First-principles data

Within r²SCAN+rVV10, Sc5GaS4 (space group I4/m) is found to have an enthalpy of formation of -1.86 eV per atom.